compound; symmetry; method; V/N [Å^3/atom]
Fe₁₁O₁₆; P4̄m2, tetragonal; r2SCAN+U; 11.1